Simulation summary

Ca2PI [R-3m, #166] (uniaxially strained by +2.4% along [11-20]) was studied in PBE+D3(BJ) (remark: doubtful), where its electron band mass equals 0.44 m0.

Within PBEsol, InAlSb2 [R3m, #160] (uniaxially strained by -1% along [0001]) (remark: doubtful: the gap is so narrow that the bands may be inverted) is found to have an electron band mass of 0.02 m0.

Within mBJ, Sc2InAlO6 [R3, #146] (+2% biaxial strain in (0001), no Poisson relaxation) (remark: doubtful) is found to have an electron band mass of 3.05 m0.

Mg4PbSiO8 [F-43m, #216] was studied in PBEsol, where its electron band mass equals 0.24 m0.

Within PBE+D4, Zn4SbB3O10 [Cm] is found to have an electron band mass of 0.94 m0.

Within PBEsol, Ge3Hf2SnO9 [P3m1, #156] is found to have an electron band mass of 0.65 m0.

Within MS2, Y2Sc2GaN5 [R3m, #160] is found to have an electron band mass of 0.30 m0.

Within LDA, HfSnO4 [Cmmm] (-0.8% biaxial strain in the (100) plane) is found to have an electron band mass of 0.37 m0.

Ge3N4 [P31c] (+2.4% uniaxial strain along [0001]) was studied in PBEsol, where its electron band mass equals 0.25 m0.

Within PBE+D3(BJ), InGa3N4 [P3m1, #156] is found to have an electron band mass of 0.12 m0.

InSc3O6 [Cm, #8] was studied in LDA, where its electron band mass equals 0.74 m0.

LaYO3 [P-3m1, #164] was studied in PBE, where its electron band mass equals 1.09 m0.

Within LDA, Ge2SSe [P21/m] (+3% shear strain between [100] and [010]) (remark: doubtful) is found to have an electron band mass of 0.19 m0.

Within r2SCAN, W3MoS8 [Imm2, #44] (-2% biaxial strain parallel to (010)) (remark: doubtful) is found to have an electron band mass of 0.47 m0.

SnSi6C7 [R3m, #160] (+2% biaxial strain in (0001), no Poisson relaxation) was studied in PBEsol, where its electron band mass equals 0.39 m0.

Within GLLB-SC, PI3 [R-3, #148] (at 2 GPa) is found to have an electron band mass of 0.51 m0.

Within PBEsol, Lu2ScAlO6 [P4/mmm, #123] is found to have an electron band mass of 0.46 m0.

Within PBEsol, ZnIn2Se4 [Aem2, #39] is found to have an electron band mass of 0.10 m0.

Within PBE, Sn3SiO8 [Immm, #71] (+0.75% biaxial strain parallel to (001)) is found to have an electron band mass of 0.16 m0.

α-quartz SiO2 [P3221] (+1% biaxial strain in the (0001) plane) was studied in LAK, where its electron band mass equals 0.49 m0. As measured, SiO2 (amorphous) has an electron mass of 0.5 m_e (film, tunnelling effective mass, thermally grown thin oxide, Fowler-Nordheim tunnelling).

Within PBEsol, a two-dimensional crystal of In2Ga4Se3S3 (uniaxial strain of +1.5% parallel to the shortest primitive vector) is found to have an electron band mass of 0.20 m0.

CsCl-type KBr was studied in WC, where its electron band mass equals 0.32 m0. In the lab, KBr (Fm-3m) shows an electron mass of 0.7 m_e (polaron mass, low temperature, cyclotron resonance).

Within PBEsol, MgZnSi2O6 [R3, #146] is found to have an electron band mass of 0.38 m0.

Within revPBE, YScGaN3 [P3m1, #156] is found to have an electron band mass of 0.38 m0.

Ag3BiO3 [R3c, #161] was studied in PBEsol, where its electron band mass equals 1.32 m0.

A two-dimensional crystal of MnLa2Se2Te2 was studied in LDA, where its electron band mass equals 0.73 m0.

CaHf2O5 [Cmcm, #63] (-0.75% biaxial strain parallel to (001)) was studied in r2SCAN, where its electron band mass equals 0.50 m0.

InGa2AlAs4 [Cm] (+1.5% uniaxial strain along [001], other dimensions held) was studied in PBE, where its electron band mass equals 0.04 m0.

MoWTe4 [C2/m, #12] was studied in LDA (remark: doubtful: the k-points may have missed a band edge, or a crossing of bands), where its electron band mass equals 0.47 m0.

LaBiAl2O6 [I-42m, #121] (-1.5% axial strain along [001] at fixed cross-section) was studied in PBEsol, where its electron band mass equals 0.29 m0.

paraelectric LiNbO3 [R-3c] was studied in PBEsol (remark: doubtful), where its electron band mass equals 0.57 m0.

GeSiN2O [P21, #4] (+0.75% biaxial strain parallel to (100)) was studied in r2SCAN, where its electron band mass equals 0.42 m0.